Simulation summary

When SrRu2SiP [I4mm, #107] is calculated with r²SCAN, the E_form is -0.90 eV atom⁻¹.
When the (100) face of BaCo2Ga5 [Immm, #71] (8.1 Å film) is calculated with MACE-MPA-0 (machine-learned potential), the surface energy σ is 0.90 J m⁻².
When substitutional Mn on the Co site (Mn(Co)) in CoPtNi2Al4 [P4mm, #99] (1 in 4) is calculated with AM05 (remark: doubtful: it includes the strain energy of another functional's geometry), the energy of substitution is 0.64 eV.
When neutral Rh on the Al site (Rh(Al)) in Ca2Rh3Al [R-3m, #166] (24-atom cell) is calculated with r²SCAN, the near-Fermi-level density of states (DOS, window half-width ≈ 0.4 eV) is 0.634 states/eV per atom.